HSE06 run on Ba2AgO2Cl (P63/mmc) finished: computed band gap = 4.07 eV